r²SCAN+SOC run on H₂IKS (space group Pmma) finished: volume = 30.6 Å³ per atom
rMS-RPBEl run on Ag₂Al₂SSe₃ (space group C2) (remark: doubtful) finished: hole effective mass mh* harmonically averaged over directions = 0.573 mₑ
DFT (r2SCAN) run on Be2ZnHgS4 (space group P-42m), +1% biaxial strain in the (001) plane finished: out-of-plane strain ε⊥ for the (001) orientation = -1.050 %
DFT-PBEsol run on MgCo2Al3 (space group P4/mmm) finished: calculated band-gap energy = 0.00 eV
DFT-PBEsol run on Al₂NP (space group Pmn2₁) finished: lowest optical-branch frequency at the BZ center (negative for an imaginary mode) = 82.11 cm-1, average lattice thermal conductivity at 300 K = 28.65 W m-1 K-1, isotropic average of the lattice thermal conductivity tensor at 300 K in the absence of isotopic disorder = 28.65 W m-1 K-1
PET-OMAD-S (machine-learned potential) run on CMo₂Zn₂ (space group P6₃/mmc) finished: volume = 14.0 Å³ per atom
DFT-PBEsol run on LaLiTe₂ (space group R3̄m) finished: ΘD (elastic) = 185.2 K
DFT-PBEsol run on CdMgS₅Zn₃ (space group R3m), +2% biaxial strain in the (0001) plane, other dimensions held finished: energy relative to the unstrained structure = 7.885 meV atom⁻¹, mean biaxial stress (tension positive) = 2.900 GPa